Simulation summary

At the r2SCAN level, Sc2AlSi2 (P4/mbm) shows a share of sunlight that a flat surface absorbs of 47 %, a plasmonic quality −ε1/ε2 at 350 nm of 0.06, a reflectance at 350 nm of 50 %, a transmittance of daylight through a film 10 nm thick of 18 %, a contrast of the reflectance between polarisations at 350 nm of 0 points and a ratio of the second-greatest to the greatest of the three principal plasma energies of 0.97.
According to vdW-DF-cx, silver hexafluorosilicate (Fm$\bar{3}$m, #225) has a volume of 12.6 Å³ per atom.
According to r2SCAN+rVV10, P3 Y1 (R$\bar{3}$m, #166) has a density of 3.50 g/cm³, an energy above competing phases of 206 meV/atom and a cohesive energy of 4.51 eV/atom.
According to r2SCAN, potassium orthosilicate (P2$_1$/c, #14) (remark: without LO-TO splitting) has a highest zone-center phonon frequency of 898 cm⁻¹.
According to r2SCAN+rVV10, B2 Cs1 Nb1 O6 (Pmn2$_1$, #31) has a static dielectric constant of 9.8.
At the r2SCAN+rVV10 level, potassium hexafluorobismuthate (Ia$\bar{3}$, #206) shows a computed band gap of 3.88 eV.
When Li1 O2 Y1 (phase not stated) is measured, the density is 4.12 g/cm³. At the r2SCAN level, Li1 O2 Y1 (P$\bar{4}$n2, #118) shows a density of 4.35 g/cm³ and a cohesive energy of 5.93 eV/atom.
According to HSE06, Hg2 O8 Te2 W1 (P$\bar{1}$, #2) has a net magnetic moment of 0.00 μB per atom.